DFT results

Formula; Space group; System; Method; Result
ordered Mg0.5Cd0.5S; R-3m; at 4 GPa; r2SCAN meta-GGA; V/N 18.2 A^3/atom
ordered GaP0.2As0.8; I-4m2; -; PET-MAD-S 1.6 (machine-learned potential); frequency of the lowest Γ-point optical mode (negative values denote imaginary frequencies) 62.40 cm⁻¹
CdHgS2; P-4m2; -1.5% biaxial strain in the (001) plane; Stillinger-Weber (force field); "strain energy 3.641 meV atom⁻¹; average in-plane stress (σxx + σyy)/2 (tensile > 0) -1.572 GPa"
Mo2N3Nb; P-6m2; -; DFT-LDA; calculated bandgap energy 0.00 eV